Calculated properties

crystal	symmetry	functional	remark	result
Ge3As2Te6	R-3m, No. 166	r²SCAN+SOC	The undoped crystal's own electrons and holes change the coefficient by 10 μV/K or more up to 10¹⁸ per cm³ at 300 K, up to 10¹⁹ at 600 K and up to 10²⁰ at 900 K, and the second set's often at heavier doping and lower temperature too. Those values hang on the gap, and on giving electrons and holes the same relaxation time. r2SCAN usually makes a gap too narrow	undoped Seebeck coefficient α at 300 K (scattering rate ∝ DOS) 19 uV/K; undoped Seebeck coefficient α at 600 K (scattering rate ∝ DOS) 20 uV/K; undoped Seebeck coefficient α at 900 K (scattering rate ∝ DOS) 7 uV/K
MoSeS	P-3m1, No. 164	HSE06+SOC	-	undoped Seebeck coefficient α at 600 K (scattering rate ∝ DOS) 788 uV/K
CaAuP	P6_3/mmc, No. 194	HSE06+SOC	-	undoped Seebeck coefficient α at 300 K (scattering rate ∝ DOS) -51 uV/K; undoped Seebeck coefficient α at 600 K (scattering rate ∝ DOS) 4 uV/K; undoped Seebeck coefficient α at 900 K (scattering rate ∝ DOS) 39 uV/K
Ba5Sb3F	I4/mcm	r²SCAN+SOC	The undoped crystal's own electrons and holes change the coefficient by 10 μV/K or more up to 10¹⁸ per cm³ at 900 K, and the second set's often at heavier doping and lower temperature too. Those values hang on the gap, and on giving electrons and holes the same relaxation time. r2SCAN usually makes a gap too narrow. HSE06 gives these bands a gap of 0.95 eV	undoped Seebeck coefficient α at 600 K (scattering rate ∝ DOS) -13 uV/K
Hf2TlC MAX phase	-	HSE06+SOC	-	undoped Seebeck coefficient α at 600 K (scattering rate ∝ DOS) -19 uV/K
LiBa2Si3	Fddd, No. 70	HSE06+SOC	-	undoped Seebeck coefficient α at 900 K (scattering rate ∝ DOS) 0 uV/K
Sr2Bi3	Pnna, No. 52	HSE06+SOC	-	undoped Seebeck coefficient α at 300 K (scattering rate ∝ DOS) -7 uV/K; undoped Seebeck coefficient α at 600 K (scattering rate ∝ DOS) -7 uV/K
Sr2ScTaS6	P21/c	r²SCAN+SOC	The undoped crystal's own electrons and holes change the coefficient by 10 μV/K or more up to 10¹⁸ per cm³ at 900 K, and the second set's often at heavier doping and lower temperature too. Those values hang on the gap, and on giving electrons and holes the same relaxation time. r2SCAN usually makes a gap too narrow. HSE06 gives these bands a gap of 1.62 eV	undoped Seebeck coefficient α at 600 K (scattering rate ∝ DOS) 18 uV/K
W3Te2Se4	P-6m2	r²SCAN+SOC	The undoped crystal's own electrons and holes change the coefficient by 10 μV/K or more up to 10¹⁸ per cm³ at 600 K and up to 10¹⁹ at 900 K, and the second set's often at heavier doping and lower temperature too. Those values, of which some even have their sign reversed, hang on the gap, and on giving electrons and holes the same relaxation time. r2SCAN usually makes a gap too narrow. HSE06 gives these bands a gap of 0.77 eV	undoped Seebeck coefficient α at 900 K (scattering rate ∝ DOS) 0 uV/K
In5S5Br	Pmn2_1, No. 31	HSE06+SOC	-	undoped Seebeck coefficient α at 900 K (scattering rate ∝ DOS) -59 uV/K
Ca4BiSbS	I4mm	HSE06+SOC	-	undoped Seebeck coefficient α at 600 K (scattering rate ∝ DOS) 210 uV/K; undoped Seebeck coefficient α at 900 K (scattering rate ∝ DOS) 158 uV/K
TaPtTe5	Cmcm, No. 63	r²SCAN+SOC	The undoped crystal's own electrons and holes change the coefficient by 10 μV/K or more up to 10²¹ per cm³ at 300 K, up to 10²¹ at 600 K and up to 10²¹ at 900 K, and the second set's often at heavier doping and lower temperature too. Those values hang on the overlap, and on giving electrons and holes the same relaxation time. r2SCAN can close a real gap	undoped Seebeck coefficient α at 300 K (scattering rate ∝ DOS) 0 uV/K; undoped Seebeck coefficient α at 600 K (scattering rate ∝ DOS) -3 uV/K; undoped Seebeck coefficient α at 900 K (scattering rate ∝ DOS) -4 uV/K
β-GaS	P63/mmc	r²SCAN+SOC	-	undoped Seebeck coefficient α at 900 K (scattering rate ∝ DOS) 586 uV/K
LiSrBi	Pnma, No. 62	HSE06+SOC	-	undoped Seebeck coefficient α at 300 K (scattering rate ∝ DOS) 743 uV/K; undoped Seebeck coefficient α at 600 K (scattering rate ∝ DOS) 378 uV/K; undoped Seebeck coefficient α at 900 K (scattering rate ∝ DOS) 264 uV/K
WMo2Te6	P3m1, No. 156	r²SCAN+SOC	The undoped crystal's own electrons and holes change the coefficient by 10 μV/K or more up to 10¹⁸ per cm³ at 600 K and up to 10¹⁹ at 900 K, and the second set's often at heavier doping and lower temperature too. Those values hang on the gap, and on giving electrons and holes the same relaxation time. r2SCAN usually makes a gap too narrow. HSE06 gives these bands a gap of 0.87 eV	undoped Seebeck coefficient α at 300 K (scattering rate ∝ DOS) 952 uV/K
orthorhombic SiAs2	-	r²SCAN+SOC	The undoped crystal's own electrons and holes change the coefficient by 10 μV/K or more up to 10¹⁸ per cm³ at 900 K, and the second set's often at heavier doping and lower temperature too. Those values hang on the gap, and on giving electrons and holes the same relaxation time. r2SCAN usually makes a gap too narrow. HSE06 gives these bands a gap of 1.50 eV	undoped Seebeck coefficient α at 900 K (scattering rate ∝ DOS) -21 uV/K